Computed values

AuAl in P21/m, N at a vacancy of Au near Au on Al's site, replacing one 2e Al atom whose nearest neighbor is Au at 2.61 Å, cell with β = 92°
functional: r²SCAN
remark: may depend on the cell's size
Δr(N, nearest ideal Au site): 1.10 angstrom